Calculated properties

HSE06 on r2SCAN geometries gives an excess Cd atom in non-crystalline InGaZnO4 (q = +2, mean over supercells) (remark: not checked against measurements; a learned potential made the glass; a lower path may be missing) an E_m for migration 10 Å away from the lowest-energy site of 2.92 eV.

HSE06 on r2SCAN geometries predicts that an excess Na atom in non-crystalline MgAl2O4 (q = +1, mean over supercells) (remark: not checked against measurements; a learned potential made the glass) has an E_m for migration 10 Å away from the lowest-energy site of 2.39 eV.

PBEsol on r2SCAN geometries gives an excess Co atom in non-crystalline GeSe2 (q = +1, mean over supercells) (remark: not checked against measurements; a learned potential made the glass; the guest binds to a flaw of the glass in some cells) an E_m for migration 10 Å away from the lowest-energy site of 1.33 eV.

DD-PBE0 on r2SCAN geometries gives an excess Ru atom in non-crystalline Al2SiO5 (q = 0, mean over supercells) (remark: not checked against measurements; a learned potential made the glass; an electronic state is unsure) an E_m for migration 10 Å away from the lowest-energy site of 3.00 eV.

r2SCAN+rVV10 on r2SCAN geometries predicts that an excess Mg atom in non-crystalline Al3O3N (q = +2, mean over supercells) (remark: not checked against measurements; a learned potential made the glass; a lower path may be missing) has an E_m for migration 10 Å away from the lowest-energy site of 2.62 eV.

PBEsol on r2SCAN geometries predicts that an extra Cu atom in organosilicate glass (SiCOH) with one methyl group to three Si (charge 0, mean over cells) (remark: not checked against measurements; the glass is a bond-switching model) has an E_m for migration 10 Å away from the lowest-energy site of 0.42 eV.

r2SCAN meta-GGA gives an extra Cu atom in amorphous SiOₓ with x = 1.5 (q = 0, mean over supercells) (remark: not checked against measurements; the glass is a bond-switching model) an E_m for migration 10 Å away from the lowest-energy site of 1.13 eV.

PBEsol on r2SCAN geometries predicts that an excess Li atom in non-crystalline LaAlO3 (q = +1, mean over supercells) (remark: not checked against measurements; a learned potential made the glass) has an E_m for migration 10 Å away from the lowest-energy site of 1.50 eV.

HSE06 on r2SCAN geometries gives an excess Ag atom in non-crystalline As2Se3 (q = +1, mean over supercells) (remark: the same calculation in r2SCAN missed its lab check; a learned potential made the glass; the guest binds to a flaw of the glass in some cells) an E_m for migration 10 Å away from the lowest-energy site of 0.59 eV.

DD-PBE0 on r2SCAN geometries predicts that an extra Mo atom in amorphous Si4O5N2 (charge 0, mean over cells) (remark: not checked against measurements; a learned potential made the glass; a lower path may be missing) has an E_m for migration 10 Å away from the lowest-energy site of 3.64 eV.

HSE06 on r2SCAN geometries gives an excess Cu atom in non-crystalline ZrSiO4 (q = +2, mean over supercells) (remark: not checked against measurements; a learned potential made the glass) an E_m for migration 10 Å away from the lowest-energy site of 2.06 eV.

HSE06 on r2SCAN geometries predicts that an excess Ru atom in non-crystalline La2O3 (q = +2, mean over supercells) (remark: not checked against measurements; a learned potential made the glass; a lower path may be missing; a saddle is unconfirmed; may be too low, as a lower state was found) has an E_m for migration 10 Å away from the lowest-energy site of 5.53 eV.

HSE06 on r2SCAN geometries gives an excess Cu atom in non-crystalline Zr2Al2O7 (q = +1, mean over supercells) (remark: not checked against measurements; a learned potential made the glass) an E_m for migration 10 Å away from the lowest-energy site of 1.39 eV.

PBEsol on r2SCAN geometries gives an extra K atom in fluorosilicate glass (SiOF) with 7% F (q = +1, mean over supercells) (remark: not checked against measurements; the glass is a bond-switching model) an E_m for migration 10 Å away from the lowest-energy site of 0.90 eV.

r2SCAN meta-GGA gives an extra Li atom in amorphous SiOₓ with x = 1.5 (q = +1, mean over supercells) (remark: not checked against measurements; the glass is a bond-switching model) an E_m for migration 10 Å away from the lowest-energy site of 0.60 eV.

r2SCAN+rVV10 on r2SCAN geometries predicts that an excess Co atom in non-crystalline SiO2 (q = +1, mean over supercells) (remark: the same calculation in r2SCAN missed its lab check; a learned potential made the glass) has an E_m for migration 10 Å away from the lowest-energy site of 0.64 eV.

DD-PBE0 on r2SCAN geometries predicts that an excess Na atom in non-crystalline Ga2O3 (q = +1, mean over supercells) (remark: not checked against measurements; a learned potential made the glass) has an E_m for migration 10 Å away from the lowest-energy site of 2.70 eV.

PBEsol on r2SCAN geometries predicts that an excess Cu atom in non-crystalline Al2SiO5 (q = 0, mean over supercells) (remark: not checked against measurements; a learned potential made the glass; charge or spin leaves the guest in some cells) has an E_m for migration 10 Å away from the lowest-energy site of 1.01 eV.

DD-PBE0 on r2SCAN geometries gives Mo interstitial in hydrogenated amorphous silicon nitride (a-SiN:H, 20 at.% H) (q = +1, mean over supercells) (remark: not checked against measurements; the glass is a bond-switching model; an electronic state is unsure; a lower path may be missing; a saddle is unconfirmed) an E_m for migration 10 Å away from the lowest-energy site of 2.91 eV.

PBEsol on r2SCAN geometries predicts that an excess Na atom in non-crystalline Si4O5N2 (q = +1, mean over supercells) (remark: not checked against measurements; a learned potential made the glass) has an E_m for migration 10 Å away from the lowest-energy site of 0.88 eV.

PBEsol on r2SCAN geometries predicts that an excess Li atom in non-crystalline MgSiO3 (q = +1, mean over supercells) (remark: not checked against measurements; a learned potential made the glass) has an E_m for migration 10 Å away from the lowest-energy site of 1.41 eV.

DD-PBE0 on r2SCAN geometries predicts that an extra Cs atom in amorphous SiO2 (charge +1, mean over cells) (remark: the same calculation in r2SCAN missed its lab check; a learned potential made the glass) has an E_m for migration 10 Å away from the lowest-energy site of 1.83 eV.

HSE06 on r2SCAN geometries gives an excess Co atom in non-crystalline Si3N4 (q = 0, mean over supercells) (remark: not checked against measurements; a learned potential made the glass; charge or spin leaves the guest in some cells; the guest binds to a flaw of the glass in some cells; an electronic state is unsure; a lower path may be missing) an E_m for migration 10 Å away from the lowest-energy site of 2.76 eV.

PBEsol on r2SCAN geometries gives an extra Al atom in hydrogenated amorphous silicon carbonitride (SiCN:H) with 21% H (charge 0, mean over cells) (remark: not checked against measurements; the glass is a bond-switching model; the guest binds to a flaw of the glass in some cells; charge or spin leaves the guest in some cells; a lower path may be missing) an E_m for migration 10 Å away from the lowest-energy site of 4.97 eV.